Simulation summary

orthorhombic Ta3MnRu4 (Pmmm) was studied in DFT (r2SCAN), where its resistivity times mean free path along worst axis equals 71.3 ×10⁻¹⁶ Ω m² and its spin polarisation of current equals 8 %.
Within DFT (r2SCAN), monoclinic Ti2Mn4Zn3C3 (C2/c) is found to have a resistivity times mean free path along worst axis of 94.4 ×10⁻¹⁶ Ω m².
tetragonal LaAu2As2 (I4/mmm) was studied in DFT (r2SCAN), where its resistivity times mean free path along worst axis equals 33.4 ×10⁻¹⁶ Ω m².
Within DFT (r2SCAN), Mg2Au4Zn (C2/m) is found to have a resistivity times mean free path along worst axis of 14.1 ×10⁻¹⁶ Ω m².
Within DFT (r2SCAN), rhombohedral Ca2Rh3Bi (R-3m) is found to have a resistivity times mean free path along worst axis of 20.8 ×10⁻¹⁶ Ω m².
Within DFT (r2SCAN), tetragonal BaIr2GaP (I4mm) is found to have a resistivity times mean free path along worst axis of 42.6 ×10⁻¹⁶ Ω m².
AgSb2Te3 (Immm) was studied in r²SCAN+rVV10, where its resistivity times mean free path along worst axis equals 28.1 ×10⁻¹⁶ Ω m².
orthorhombic Cu4ZnSi (Cmcm) was studied in DFT (r2SCAN), where its resistivity times mean free path along worst axis equals 14.1 ×10⁻¹⁶ Ω m².
trigonal Ag4ZnIn7 (P-3m1) was studied in DFT (r2SCAN), where its resistivity times mean free path along worst axis equals 16.5 ×10⁻¹⁶ Ω m².
Within DFT (r2SCAN), orthorhombic SrCrN3 (Cmcm) is found to have a resistivity times mean free path along worst axis of 240 ×10⁻¹⁶ Ω m² and a spin polarisation of current of 55 %.
Within DFT (r2SCAN), BaPdPtGa2 (P4/nmm) is found to have a resistivity times mean free path along worst axis of 46.4 ×10⁻¹⁶ Ω m².
Hf6Co5 (Immm) was studied in DFT (r2SCAN), where its resistivity times mean free path along worst axis equals 27.1 ×10⁻¹⁶ Ω m² and its spin polarisation of current equals 21 %.